Computed values

r2SCAN+rVV10 predicts that thallium indium actinium iodide (TlIn2AcI6) (space group R3) has a Bader volume averaged over Tl sites of 34.0 Å^3, a Bader volume averaged over In sites of 33.4 Å^3, a Bader volume averaged over Ac sites of 27.5 Å^3 and a Bader volume averaged over I sites of 54.1 Å^3.

r²SCAN gives Zr4Rh3Pd (space group Pm) a Bader volume averaged over Zr sites of 14.1 Å^3, a Bader volume averaged over Rh sites of 22.7 Å^3 and a Bader volume averaged over Pd sites of 22.1 Å^3.

r²SCAN gives the Sc-Pd-In compound Sc2PdIn (space group P4/mmm) a Bader volume averaged over Sc sites of 12.0 Å^3, a Bader volume averaged over Pd sites of 26.3 Å^3 and a Bader volume averaged over In sites of 30.5 Å^3.

r2SCAN+rVV10 predicts that cesium mercury palladium chloride (Cs2HgPdCl6) (space group I4/mmm) has a Bader volume averaged over Cs sites of 37.7 Å^3, a Bader volume averaged over Hg sites of 20.8 Å^3, a Bader volume averaged over Pd sites of 16.2 Å^3 and a Bader volume averaged over Cl sites of 29.4 Å^3.

r²SCAN gives Eu2Mg3H10 (space group C2/m) a Bader volume averaged over Eu sites of 19.9 Å^3, a Bader volume averaged over Mg sites of 5.6 Å^3 and a Bader volume averaged over H sites of 10.9 Å^3.

r2SCAN+U predicts that CrIrF6 (space group R-3) has a Bader volume averaged over Cr sites of 7.5 Å^3, a Bader volume averaged over Ir sites of 13.5 Å^3 and a Bader volume averaged over F sites of 12.3 Å^3.

r²SCAN predicts that the La-Ni-Ir-Al compound LaNiIr2Al4 (space group R-3m) has a Bader volume averaged over La sites of 24.7 Å^3, a Bader volume averaged over Ni sites of 14.1 Å^3, a Bader volume averaged over Ir sites of 32.3 Å^3 and a Bader volume averaged over Al sites of 8.3 Å^3.

r2SCAN+rVV10 gives cesium mercury indium bromide (CsHg2InBr8) (space group P-1) a Bader volume averaged over Cs sites of 39.2 Å^3, a Bader volume averaged over Hg sites of 24.6 Å^3, a Bader volume averaged over In sites of 15.3 Å^3 and a Bader volume averaged over Br sites of 35.9 Å^3.